First-principles data

the (110) Ga₂IrO₆ surface [P4₂/mnm, no. 136] was studied in r2SCAN meta-GGA, where its surface energy γ equals 0.78 J/m². the (011) Lu₂Zr₂O₇ surface [Amm2, no. 38] was studied in r2SCAN meta-GGA, where its surface energy γ equals 0.95 J/m².